YCuAl3 (I4mm) was studied in DFT-r2SCAN, where its spectral position of the reflectivity minimum equals 410 nm and its minimum reflectance of the dip equals 56 %.
BaZn₂GaAl (I-4m2) was studied in DFT-r2SCAN, where its spectral position of the reflectivity minimum equals 540 nm and its minimum reflectance of the dip equals 53 %.
BiScS2 (C2/c) was studied in r2SCAN+rVV10, where its spectral position of the reflectivity minimum equals 720 nm and its minimum reflectance of the dip equals 28 %.
CaMg₂Au₄Zn (R-3m) was studied in DFT-r2SCAN, where its spectral position of the reflectivity minimum equals 540 nm and its minimum reflectance of the dip equals 66 %.
LaZrIr2Al (I-4m2) was studied in DFT-r2SCAN, where its spectral position of the reflectivity minimum equals 630 nm and its minimum reflectance of the dip equals 45 %.
Within DFT-r2SCAN, Sc4HfN4 (R-3m) is found to have a spectral position of the reflectivity minimum of 440 nm and a minimum reflectance of the dip of 10 %.
Within DFT-r2SCAN, Sc4HfPd5 (P4/mmm) is found to have a spectral position of the reflectivity minimum of 440 nm and a minimum reflectance of the dip of 20 %.
Sr₂Ir₂Ga₃ (C2/m) was studied in DFT-r2SCAN, where its spectral position of the reflectivity minimum equals 450 nm and its minimum reflectance of the dip equals 38 %.